Compound, Space group, Case, Functional, Remark, Result, experiment
copper, -, -, DFT (r2SCAN), -, shear elastic modulus 58 GPa; E-modulus 155 GPa, "shear modulus 48.3 GPa (fcc), Young's modulus 117 GPa (bulk material)"
kappa-gallia, -, interstitial H (H_i), a hydrogen-like model (on r²SCAN's band mass), a hydrogen-like estimate, "HSE06 donor ionisation energy of interstitial hydrogen (level below E_C) 0.01 eV; HSE06 trap depth of the deepest defect level, relative to the nearest band edge 0.01 eV", -
KLuO2, R-3m, -, r²SCAN+rVV10, -, V/N 15 Å³ per atom, -
LiVO4H2, "P21, No. 4", -, r²SCAN+D4, -, E_f -1.9 eV atom⁻¹, -